Simulation summary

BaAl2Te4 (No. 125), Ba-site vacancy by HSE06 => (0/-2) thermodynamic transition level above the valence band edge 0.54 eV, (0/-2) thermodynamic transition level below the conduction band edge 1.71 eV
LiN3 (No. 12), C replacing N, 2d site at (0, 0.5, 0.5) by r2SCAN with HSE06 band edges (remark: further charges may be stable) => emission linewidth at 300 K for electron capture by the 0 charge state 0.67 eV
Y(CN2)F (No. 11), F-site vacancy by HSE06 => (+1/0) thermodynamic transition level above the valence band edge 3.91 eV, donor ionization energy (+1/0) 0.65 eV, acceptor ionization energy (0/-1) 4.10 eV, (0/-1) thermodynamic transition level below the conduction band edge 0.46 eV
chalcopyrite CuGaSe2 (No. 122), H interstitial defect by r2SCAN with HSE06 band edges => (+1/-1) thermodynamic transition level above the valence band edge 0.94 eV, (+1/-1) thermodynamic transition level below the conduction band edge 0.41 eV
alpha-CoC2O4·2H2O, (20-1) face, terminated by 2 H, with O beneath, from the bulk band edges by r2SCAN+U+rVV10 => CBM depth below vacuum 2.57 eV
double perovskite Ba2ScSbO6, H interstitial defect, defect formation energy minimized over growth conditions by r2SCAN with HSE06 band edges (remark: further charges may be stable) => defect formation energy of the +1 charge state for EF at the valence band edge -1.23 eV, defect formation energy of the -1 charge state for EF at the valence band edge 7.14 eV
Rb2ZnH4 (Pnma), In on Zn's site by r2SCAN with HSE06 band edges => ZPL (h⁺ capture at q = 0) 3.80 eV, Franck–Condon shift for hole capture at charge 0 1.65 eV, average phonon energy ⟨ħω⟩ for hole trapping at a defect of charge 0 93 meV, classical NMP hole-capture barrier (initial charge state 0) 0.70 eV, peak photon energy emitted if hole capture by the 0 charge state is radiative 2.15 eV, emission FWHM at 300 K for hole capture in charge state 0 0.95 eV
SrYF5 (C2/c), S on F's site, site 4e at 0 0.88 0.25 by r2SCAN with HSE06 band edges (remark: further charges may be stable) => unpaired electron number in the q = +3 state 0.00, unpaired electron number in the q = +1 state 0.00, unpaired electron number in the q = 0 state 1, unpaired electron number in the q = -1 state 0.00